Q: What does rev-vdW-DF2 give for Si-terminated PtSi(011) (axes b < a < c) precovered with 5.1 CH3 per nm² with adsorbed atomic H (slab cell with a surface area of 1.58 nm²)?
A: The total net Bader charge summed over the adsorbate atoms is -0.10 e, the adsorption-induced work function change is 0.02 eV and the largest harmonic frequency of the adsorbed species is 1940 cm-1.

Q: What does rev-vdW-DF2 give for CH3O on Ir(111) with 2.5 Me-amd nm⁻² preadsorbed (1.61 nm² cell, Me-amd: N,N'-dimethylacetamidinate)?
A: The total net Bader charge summed over the adsorbate atoms is -0.47 e, the adsorption-induced work function change is 0.01 eV and the largest harmonic frequency of the adsorbed species is 2846 cm-1.

Q: What does r²SCAN+rVV10 give for ZnEt2 adsorbed on hydroxylated MgO(111), with 13.1 bridging OH per nm² (coverage 1.09 per nm², intact)?
A: The q_ads (Bader, net) is -0.06 e and the vacuum level shift upon adsorption is 1.53 eV.

Task: estimate the r²SCAN+rVV10 result for acetic acid adsorbed on bare diamond(100), with symmetric dimers (2×1) (molecular adsorbate, areal density 0.99 nm⁻²) (remark: a lower magnetic state wasn't used; at best metastable, as a reacted form is lower in r2SCAN+rVV10).
Answer: q_ads (Bader, net) -0.44 e and vacuum level shift upon adsorption 0.02 eV

Task: estimate the rev-vdW-DF2 result for SiBr3 adsorbed on Sc/Si-terminated ScSi(010) (axes c < a < b).
Answer: total net Bader charge summed over the adsorbate atoms -1.12 e, ΔWF on adsorption, 1.16 nm² per adsorbate 1.14 eV and largest harmonic frequency of the adsorbed species 343 cm-1

Q: What does rev-vdW-DF2 give for CH2CHCH2 adsorbed on Ni-precovered (15.6 nm⁻²) Si-terminated NiSi2(111) (slab cell with a surface area of 1.15 nm²)?
A: The total net Bader charge summed over the adsorbate atoms is -0.22 e, the adsorption-induced work function change is -0.36 eV and the largest harmonic frequency of the adsorbed species is 3108 cm-1.

Task: estimate the rev-vdW-DF2 result for CH2CHCC* on Al/Ru-terminated RuAl(110).
Answer: total net Bader charge summed over the adsorbate atoms -1.33 e, ΔWF on adsorption, 1.01 nm² per adsorbate -0.25 eV and largest harmonic frequency of the adsorbed species 3054 cm-1

Task: estimate the rev-vdW-DF2 result for Ni(tmeda)Cl2 adsorbed on Al/Ni-terminated NiAl(110) precovered with 11.0 H per nm² (1.64 nm² cell, tmeda: tetramethylethylenediamine).
Answer: total net Bader charge summed over the adsorbate atoms -0.63 e, adsorption-induced work function change -1.21 eV and largest harmonic frequency of the adsorbed species 3058 cm-1

Task: estimate the r²SCAN+rVV10 result for Pt(MeCp)Me3 adsorbed on GaN(0001), with OH on three in four of the top Ga atoms and H2O on the rest (molecular adsorbate, areal density 0.95 nm⁻²) (remark: the slab has an unscreened polarization field; the surface is metastable, as it has a lower form).
Answer: q_ads (Bader, net) 0.01 e and vacuum level shift upon adsorption -0.11 eV

Q: What does r²SCAN+rVV10 give for ZrCl4 adsorbed on monolayer MoSe2 (freestanding) (molecular adsorbate, areal density 0.66 nm⁻²)?
A: The q_ads (Bader, net) is -0.02 e and the vacuum level shift upon adsorption is 0.08 eV.

Task: estimate the r²SCAN+rVV10 result for Si2Cl6 on clean Al(111) (molecular adsorbate, areal density 0.91 nm⁻²) (remark: partly dissociated, with a bond stretched by over 18%; at best metastable, as a reacted form is lower in r2SCAN+rVV10; some Bader basins are ill defined).
Answer: q_ads (Bader, net) -1.71 e

Q: What does rev-vdW-DF2 give for Cu(P(CH3)3)Cp adsorbed on Al-terminated θ-CuAl2(001) precovered with 21.9 Cu per nm² (slab cell with a surface area of 1.83 nm²) (remark: the layer has a lower arrangement that the search missed; the layer is metastable)?
A: The total net Bader charge summed over the adsorbate atoms is 0.01 e, the adsorption-induced work function change is -0.82 eV and the largest harmonic frequency of the adsorbed species is 3138 cm-1.

Task: estimate the rev-vdW-DF2 result for SiH3CH3 adsorbed on Si-terminated C54-TiSi2(111) precovered with 5.9 I per nm² (1.36 nm² cell) (remark: the layer has a lower arrangement that the search missed).
Answer: total net Bader charge summed over the adsorbate atoms -0.02 e, adsorption-induced work function change -0.09 eV and largest harmonic frequency of the adsorbed species 3024 cm-1

Task: estimate the r²SCAN+rVV10 result for ZrCl4 on β-Si3N4(0001) with 6.0 Si-H and 6.0 NH per nm² (molecular adsorbate, areal density 0.67 nm⁻²).
Answer: q_ads (Bader, net) -0.04 e and vacuum level shift upon adsorption 0.49 eV

Q: What does rev-vdW-DF2 give for CH3 adsorbed on Ni-terminated δ-Ni2Si(100) (axes b < a < c) precovered with 7.6 CH3 per nm² (slab cell with a surface area of 1.05 nm²) (remark: the layer rearranges into a higher form than its reference, and a lower one may exist; the search may have missed a lower arrangement of the layer)?
A: The total net Bader charge summed over the adsorbate atoms is -0.58 e, the adsorption-induced work function change is 0.11 eV and the largest harmonic frequency of the adsorbed species is 3056 cm-1.

Q: What does rev-vdW-DF2 give for atomic H adsorbed on Rh(111) precovered with 9.9 F per nm² (1.01 nm² cell)?
A: The total net Bader charge summed over the adsorbate atoms is -0.09 e, the adsorption-induced work function change is 0.07 eV and the largest harmonic frequency of the adsorbed species is 1147 cm-1.

Q: What does r²SCAN+rVV10 give for AlMe2(OiPr) adsorbed on W(110), with half a layer of O in threefold hollows (2×1) (molecular adsorbate, areal density 0.88 nm⁻²) (remark: at best metastable, as a reacted form is lower in r2SCAN+rVV10)?
A: The q_ads (Bader, net) is 0.19 e and the work function change upon adsorption is -0.51 eV.

Task: estimate the rev-vdW-DF2 result for CH2CCHC adsorbed on Si-terminated HfSi(210) (axes b < c < a).
Answer: total net Bader charge summed over the adsorbate atoms -2.49 e, ΔWF on adsorption, 1.07 nm² per adsorbate 0.05 eV and largest harmonic frequency of the adsorbed species 3027 cm-1

Q: What does rev-vdW-DF2 give for SiH3SiH2SiH2_ad on the Si termination of tetragonal MoSi2(112) already bearing Cl adatoms at an areal density of 8.1 nm⁻² (slab cell with a surface area of 1.24 nm²) (remark: the surface itself rearranges; the layer rearranges into a higher form than its reference, and a lower one may exist; the layer has a lower arrangement that the search missed; may include a further rebuilding of the surface)?
A: The total net Bader charge summed over the adsorbate atoms is 0.22 e, the adsorption-induced work function change is -0.30 eV and the largest harmonic frequency of the adsorbed species is 2172 cm-1.

Q: What does rev-vdW-DF2 give for C2H5 adsorbed on (CH3)3CN-precovered Mo(110) with 2.9 (CH3)3CN per nm² (slab cell with a surface area of 1.75 nm²)?
A: The total net Bader charge summed over the adsorbate atoms is -0.52 e, the adsorption-induced work function change is -0.16 eV and the largest harmonic frequency of the adsorbed species is 3023 cm-1.

Task: estimate the r²SCAN+rVV10 result for PH3 adsorbed on fluorinated α-Al2O3(0001) with 5.1 terminal F and 5.1 bridging F per nm² (molecular adsorbate, areal density 0.73 nm⁻²).
Answer: q_ads (Bader, net) 0.08 e and vacuum level shift upon adsorption -1.06 eV

Q: What does rev-vdW-DF2 give for the Ni(PF3)4/NiSi(111) adsorption system (Ni/Si-terminated, 2.6 N(CH3)2/nm² preadsorbed) (slab cell with a surface area of 1.54 nm²)?
A: The total net Bader charge summed over the adsorbate atoms is -0.07 e, the adsorption-induced work function change is 0.14 eV and the largest harmonic frequency of the adsorbed species is 895 cm-1.

Q: What does rev-vdW-DF2 give for atomic H adsorbate on Si-terminated Mo3Si(110) with a preadsorbed Si density of 11.8 per nm² (slab cell with a surface area of 1.35 nm²) (remark: the surface itself rearranges)?
A: The total net Bader charge summed over the adsorbate atoms is -0.61 e, the adsorption-induced work function change is -0.01 eV and the largest harmonic frequency of the adsorbed species is 2015 cm-1.

Task: estimate the rev-vdW-DF2 result for Al-terminated Ni2Al3(10-11) slab with adsorbed cyclo[CH2CH2CH2CH2CH].
Answer: total net Bader charge summed over the adsorbate atoms -0.79 e, ΔWF on adsorption, 1.21 nm² per adsorbate -0.21 eV and largest harmonic frequency of the adsorbed species 2992 cm-1